Simulation summary

methylated amorphous SiO2 (a model of SiOCH), with 2.8 Si-CH3 and 1.4 OH per nm², reaction O-H* + HfCpCl3 → O-Hf(C5H5)Cl2* + HCl (HfCpCl3 = trichloro(cyclopentadienyl)hafnium), 1.45 nm² cell by r²SCAN+rVV10 (remark: one patch of a glass that a learned potential made; the slab may have a lower form) -> interatomic distance across the newly formed Hf–O bond in the relaxed product 1.93 Å